{"formula": "Zr2PdPt9", "sg": "P4/mmm", "xc": "r²SCAN", "average Bader volume per Zr atom [Å3]": 11.3, "average Bader volume per Pd atom [Å3]": 14.2, "average Bader volume per Pt atom [Å3]": 17.1}
{"formula": "AgCu3In4Te8", "sg": "P1", "xc": "r2SCAN+rVV10", "average Bader volume per Ag atom [Å3]": 25.0, "average Bader volume per Cu atom [Å3]": 17.2, "average Bader volume per In atom [Å3]": 24.6, "average Bader volume per Te atom [Å3]": 39.5}